Simulation summary

At the HSE06-D3(BJ)//r²SCAN+rVV10 level, MoOCl4 adsorbed on (-111) facet of monoclinic HfO2 bearing 2.3 terminal and 6.9 bridging chlorine atoms per square nanometer (slab cell with a surface area of 1.31 nm²) (remark: not checked against measurements; includes the strain of a crowded layer) shows a molecular ΔE_ads (negative for binding) of -0.84 eV.
According to optB88-vdW//r²SCAN+rVV10, HfCl4 adsorbed on a full inhibitor layer of butyltrihydroxysilane (bound by Si(nBu)(OH)3 + NH2* → SiC4H11O3* + NH3; 3.4 per nm²) on amorphous Si3N4 film surface with NH2 and NH site densities of 4.3 and 4.3 nm⁻², respectively (slab cell with a surface area of 1.16 nm²) (remark: not checked against measurements; includes a rearrangement of the surface; it binds more strongly between the inhibitors; one patch of a glass that a learned potential made; the slab has a lower form) has a molecular ΔE_ads (negative for binding) of -1.03 eV.
According to optB88-vdW//r²SCAN+rVV10, Hf(NO3)4 adsorbed on a full inhibitor layer of acetic acid (bound by AcOH + OH* → C2H3O2* + H2O; 3.4 per nm²) on amorphous SiO2 with 4.1 OH per nm² (1.45 nm² cell) (remark: not checked against measurements; one patch of a glass that a learned potential made; the slab has a lower form) has a molecular ΔE_ads (negative for binding) of -1.59 eV.
At the r²SCAN+rVV10 level, pyridine adsorbed on W (110), bare (slab cell with a surface area of 1.13 nm²) shows a molecular ΔE_ads (negative for binding) of -3.34 eV.
According to rev-vdW-DF2//r²SCAN+rVV10, aniline adsorbed on Ta (110), bare (slab cell with a surface area of 1.23 nm²) (remark: this method missed its lab check on desorption) has a molecular ΔE_ads (negative for binding) of -3.15 eV.
According to r²SCAN+rVV10, bis(ethylcyclopentadienyl)ruthenium adsorbed on a full inhibitor layer of trimethoxy(propyl)silane (bound by Si(nPr)(OMe)3 + H* → SiC5H13O2* + CH4O; 2.0 per nm²), less one molecule per cell, on amorphous WO3 with 4.1 × 10¹⁴ OH/cm² (model of W native oxide) (slab cell with a surface area of 1.46 nm²) (remark: not checked against measurements; one patch of a glass that a learned potential made) has a molecular ΔE_ads (negative for binding) of -1.04 eV.
At the r²SCAN+rVV10 level, tetrakis(dimethylamido)hafnium adsorbed on a full inhibitor layer of N,N-dimethylaniline (bound by PhNMe2 → C8H10N* + ½ H2; 1.9 per nm²), less one molecule per cell, on Ru (0001), bare (slab cell with a surface area of 1.57 nm²) (remark: not checked against measurements) shows a molecular ΔE_ads (negative for binding) of -2.49 eV.
At the rev-vdW-DF2//r²SCAN+rVV10 level, MoCl5 adsorbed on a full inhibitor layer of benzotriazole (bound by benzotriazole → C6H4N3* + ½ H2; 5.0 per nm²), less one molecule per cell, on pristine TiN(100) (slab cell with a surface area of 1.78 nm²) (remark: not checked against measurements; it binds more strongly between the inhibitors; its electronic state is in doubt; the adsorbed precursor is ionized, so this holds only at about one per cell) shows a molecular ΔE_ads (negative for binding) of -0.91 eV.
According to optB88-vdW//r²SCAN+rVV10, HfCl4 adsorbed on a full inhibitor layer of 3-hexyne (bound by hexyne + H* → C6H11*; 2.7 per nm²) on a-MoO3 surface (4.1 OH nm⁻²) representing the native oxide of molybdenum (slab cell with a surface area of 1.46 nm²) (remark: not checked against measurements; one patch of a glass that a learned potential made) has a molecular ΔE_ads (negative for binding) of -1.04 eV.
At the HSE06-D3(BJ)//r²SCAN+rVV10 level, H2 adsorbed on a full inhibitor layer of 3-hexyne (bound by hexyne + H* → C6H11*; 2.8 per nm²) on Cu2O(100) with 5.6 bridging OH per nm² (a model of copper's native oxide) (1.43 nm² cell) (remark: r2SCAN+rVV10 missed its lab check on layers' densities and losses) shows a molecular ΔE_ads (negative for binding) of -0.05 eV.
According to rev-vdW-DF2//r²SCAN+rVV10, butanethiol adsorbed on Cu(100), with half a layer of Cl in fourfold hollows (c(2×2)) (slab cell with a surface area of 1.01 nm²) (remark: not checked against measurements) has a molecular ΔE_ads (negative for binding) of -0.39 eV.
According to rev-vdW-DF2//r²SCAN+rVV10, Mo(CO)6 adsorbed on 4H-SiC(0001) surface with one OH group bonded to each topmost Si (slab cell with a surface area of 0.98 nm²) (remark: not checked against measurements; on the hexagonally stacked one of this polytype's two terraces) has a molecular ΔE_ads (negative for binding) of -0.31 eV.